DFT results

Calculations on cubic nickel monoxide (at a temperature of 600 K) with r²SCAN+U yield a cubic forces at classical thermal displacements percent of harmonic of 24, a four phonon percent of heat carrying phonons scattering of 17 and a tunnelling percent of conductivity of 1.

Calculations on TiPdNi2O6 (space group R3) (at a temperature of 600 K) with r²SCAN+U yield a cubic forces at classical thermal displacements percent of harmonic of 21, a four phonon percent of heat carrying phonons scattering of 8 and a tunnelling percent of conductivity of 9.

With r²SCAN+rVV10, we obtain for TaBa2As3 (space group Cmcm) (at a temperature of 300 K) a cubic forces at classical thermal displacements percent of harmonic of 18, a four phonon percent of heat carrying phonons scattering of 6 and a tunnelling percent of conductivity of 4.

Calculations on MnGe2Se4 (space group R-3m) (at a temperature of 300 K) with r²SCAN+rVV10 yield a cubic forces at classical thermal displacements percent of harmonic of 21, a four phonon percent of heat carrying phonons scattering of 11 and a tunnelling percent of conductivity of 3.

With r²SCAN+rVV10, we obtain for tetradymite (Bi2Te2S) (space group R-3m) (at a temperature of 300 K) a cubic forces at classical thermal displacements percent of harmonic of 19, a four phonon percent of heat carrying phonons scattering of 11 and a tunnelling percent of conductivity of 5.

With r²SCAN+rVV10, we obtain for Gd2GeCl2 (space group P-3m1) (at 300 K) a cubic forces at classical thermal displacements percent of harmonic of 21, a four phonon percent of heat carrying phonons scattering of 6 and a tunnelling percent of conductivity of 1.

With r²SCAN+U, we obtain for NiPdGaF6 (space group C2/c) (at 300 K) a cubic forces at classical thermal displacements percent of harmonic of 21, a four phonon percent of heat carrying phonons scattering of 13 and a tunnelling percent of conductivity of 11.

Calculations on A15 Mo3Ge (at a temperature of 600 K) with r²SCAN yield a cubic forces at classical thermal displacements percent of harmonic of 15, a four phonon percent of heat carrying phonons scattering of 10 and a tunnelling percent of conductivity of 4.

Calculations on ZnSrPF (space group P4/nmm) (at a temperature of 300 K) with r²SCAN yield a cubic forces at classical thermal displacements percent of harmonic of 21, a four phonon percent of heat carrying phonons scattering of 8 and a tunnelling percent of conductivity of 3.

With r²SCAN+U, we obtain for Tm2Mn2O7 (space group Fd-3m) (at 300 K) a cubic forces at classical thermal displacements percent of harmonic of 13, a four phonon percent of heat carrying phonons scattering of 21 and a tunnelling percent of conductivity of 13.

Calculations on BaAu2SnS4 (space group I222) (at 600 K) with r²SCAN+rVV10 yield a cubic forces at classical thermal displacements percent of harmonic of 30, a four phonon percent of heat carrying phonons scattering of 23 and a tunnelling percent of conductivity of 20.

Calculations on CoAgF5 (space group C2/c) (at a temperature of 300 K) with r²SCAN+U yield a cubic forces at classical thermal displacements percent of harmonic of 22, a four phonon percent of heat carrying phonons scattering of 25 and a tunnelling percent of conductivity of 28.